DFT results

Within CCSD(T)//ωB97X-D3(BJ), the gas-phase ion-pair formation e⁻ + Nb(OMe) → Nb⁺ + OCH3⁻ + e⁻ (remark: not checked against measurements; an atom's spin-orbit lowering may be too small) is found to have a thermochemical threshold energy at 0 K of 9.54 eV.
Within r2SCAN with a full core hole, an O atom (neighbours Ga at 1.90 Å (which has 4 O), Ga at 1.99 Å (4 O), In at 2.19 Å (5 O), In at 2.54 Å (5 O); 2.11 Å from the defect) at an O vacancy (charge +2; the missing O was bonded to 3 In; nearest metals In at 2.3 Å, In at 2.4 Å, In at 2.7 Å, Ga at 3.0 Å and Zn at 3.1 Å) in a-InGaZnO (In:Ga:Zn = 4:2:3) (1 eV broadening, energy scale calibrated to ZnO's measured peak) (remark: such values missed their lab check; a learned potential made the glass; includes a lasting rearrangement of the glass) is found to have an onset of the O K-edge absorption (where the cross-section reaches 0.25 Mb) of 531.89 eV, a centroid of the O K-edge absorption (over 528 to 548 eV) of 538.62 eV, a peak energy of the O K-edge absorption (1st of 4 peaks) of 533.4 eV, a peak energy of the O K-edge absorption (2nd of 4 peaks) of 535.5 eV, a peak energy of the O K-edge absorption (3rd of 4 peaks) of 538.2 eV and a peak energy of the O K-edge absorption (4th of 4 peaks) of 546.5 eV.
gaseous Mo(OHCH2O)(OH)F2 was studied in ωB97M-V//ωB97X-D3(BJ), where its ground-state spin multiplicity equals 3.
The Ga vacancy at the As core of the 90° Shockley partial in GaAs in F-43m (Burgers vector 1/6⟨112⟩, line along ⟨110⟩, glide plane (111), core structure: glide set, with the double-period reconstruction, one defect per 16.0 Å of line) was studied in r2SCAN meta-GGA, where its distance of its best site from the core's centre (charge -3) equals 0.7 Å and its excess Voronoi volume of its best site in the clean core (charge -3) equals 3.0 %.
the wet-etch step in which aqueous OH⁻ breaks the B-N bond of the SiBN cluster model B(OH)$_2$-NHSiH$_3$ (3 further explicit waters, etchant at 1 mol/L, associative path) was studied in PBE0-D3(BJ)/SMD//B3LYP-D4 (remark: this method missed its lab check), where its Gibbs energy of the product complex relative to the separated reactants (25 °C) equals -19.7 kJ/mol.
a free-standing (001) slab of antipolar orthorhombic (Pbca) ZrO$_2$ with 5 cation layers (indexed on a 10.1 × 5.3 × 5.1 Å cell, bare) was studied in r2SCAN+rVV10 (remark: not checked against measurements), where its mean bond length of O bound to 2 cations (at the surface) equals 2.00 Å, its mean Bader charge of O bound to 2 cations (at the surface) equals -1.26 e, its mean bond length of O bound to 3 cations (at the surface) equals 2.13 Å, its mean Bader charge of O bound to 3 cations (at the surface) equals -1.33 e, its mean bond length of O bound to 4 cations (at the surface) equals 2.25 Å and its mean Bader charge of O bound to 4 cations (at the surface) equals -1.36 e.
The band of the rock of NH2 bonded to Ge (one mode per cell) at the reacting site after the step NH3(g) → NH2* + H* (at the two atoms of one dimer (bare Ge and bare Ge)) on (2×1) Si(001) with H termination everywhere else (2.4 nm² cell) was studied in DFT (PBEsol) (remark: not checked against measurements; the product may have lower forms), where its infrared intensity (per cell, field normal to the surface) equals 0.0 km/mol.
Within HSE06 on r2SCAN geometries, a Zn atom (neighbours O at 2.00, 2.13, 2.14 and 2.24 Å; nearest metal Zn at 2.81 Å; 1.55 Å from the defect) with the most spin in its sphere at an O vacancy (charge +1; the missing O was bonded to 1 Ga and 3 Zn; nearest metals Zn at 1.6 Å, Zn at 1.7 Å, Zn at 2.4 Å, Ga at 3.1 Å and Ga at 3.3 Å) in amorphous Ga-Zn oxide (Ga:Zn = 1:1) (remark: not checked against measurements; a learned potential made the glass; the isotropic part lacks core polarization; this form is never the stable one in HSE06) is found to have an isotropic ⁶⁷Zn hyperfine coupling of 347 MHz, a principal ⁶⁷Zn hyperfine value (smallest in size) of 337 MHz, a principal ⁶⁷Zn hyperfine value (middle in size) of 337 MHz and a principal ⁶⁷Zn hyperfine value (largest in size) of 368 MHz.
gaseous [AlBr3]2 (name: aluminium tribromide dimer) was studied in binary-encounter-Bethe (BEB) theory on Hartree-Fock orbitals with an ωB97M-V threshold (remark: not checked against measurements), where its total electron-impact ionization cross section at 12 eV equals 0.619 Å², its total electron-impact ionization cross section at 15 eV equals 4.45 Å², its total electron-impact ionization cross section at 20 eV equals 11.7 Å², its total electron-impact ionization cross section at 30 eV equals 20.3 Å², its total electron-impact ionization cross section at 50 eV equals 26.3 Å² and its total electron-impact ionization cross section at 70 eV equals 26.7 Å².
A complex of a substitutional Ga impurity at the Si site and a substitutional C impurity at the O site in low quartz (silica) (charge 0, spin 1/2, about C1 symmetry, nucleus: Si with 4 O at 1.61 to 1.64 Å, 2.91 Å from the atom with the most spin) was studied in PBEsol on HSE06 geometries, where its net spin on the atom (in its Voronoi cell) equals 0.013 electrons.
Within HSE06 (partly with r2SCAN force constants) + T-matrix and Boltzmann transport, the Mn interstitial in 4H-silicon carbide (4H polytype, charge +1, no free-carrier scattering, averaged over directions) (remark: the same calculation in r2SCAN missed its lab check on dopants that give free carriers; the defect's scattering is probably a little low) is found to have a lattice thermal conductivity at 300 K (1e17 defects/cm³) of 471 W/(m K), a lattice thermal conductivity at 300 K (1e18 defects/cm³) of 464 W/(m K), a lattice thermal conductivity at 300 K (1e19 defects/cm³) of 408 W/(m K), a lattice thermal conductivity at 300 K (1e20 defects/cm³) of 234 W/(m K) and a lattice thermal conductivity at 300 K (1e21 defects/cm³) of 90.1 W/(m K).
Within HSE06 at r2SCAN's lattice, a complex of the H interstitial and a substitutional Y impurity at the Hf site in monoclinic hafnium oxide (charge 0, C1 symmetry, local vibrational mode: the 2nd highest of 2, a bend or wag of H across its bond to O) is found to have a harmonic wavenumber of 934 cm-1.
Within r2SCAN+rVV10, OH adsorbed on bare cubic TaN(100), distorted (coverage 0.65 per nm², intact) (remark: the thin slab distorts; the surface is metastable, as it has a lower form) is found to have a shortest bond from adsorbate O to surface Ta of 1.94 Å and a largest change in O-H bond length on adsorption of -0.012 Å.
Within HSE06-D3//r2SCAN+rVV10, the β-Si3N4(0001) surface bearing 6.0 OH and 6.0 NH per nm², with adsorbed AlCl3 (associative (non-dissociative) adsorption at 0.67 nm⁻²) (remark: not checked against measurements; counts from the monomer, though the vapour can be largely dimers; the surface is metastable, as it has a lower form; a bond of the surface opens) is found to have an adsorption energy (negative if bound) of -2.30 eV.
the gas-phase dissociation NiF(dmamp) → Ni(dmamp) + F (dmamp: 1-dimethylamino-2-methyl-2-propoxo) was studied in r2SCAN-D4//ωB97X-D3(BJ) (remark: not checked against measurements), where its bond dissociation energy at 0 K equals 5.52 eV.
RuCl2(CO)3 adsorbed on Al-terminated RuAl(100) was studied in rev-vdW-DF2 (remark: this method missed its lab check; some starts fell apart, so it may be short-lived), where its adsorption energy (negative if bound) equals -4.45 eV and its formation energy (against Ru(s), CH4(g), H2O(g), HCl(g) and H2(g)) equals 1.58 eV.